DFT results

r²SCAN run on anatase titanium dioxide (#141), vacancy-F pair (Vac_O–F_O) finished: minimum energy found with respect to the nearest pair for charge +3 and defect–defect distance 5.88 Å = 0.12 eV
r²SCAN run on silicon-I, Sn-In pair (Sn_Si–In_Si) finished: minimum energy found with respect to the nearest pair for charge -1 and defect–defect distance 3.85 Å = -0.07 eV, minimum energy found with respect to the nearest pair for charge -1 and defect–defect distance 4.52 Å = -0.16 eV, minimum energy found with respect to the nearest pair for charge -1 and defect–defect distance 5.45 Å = -0.13 eV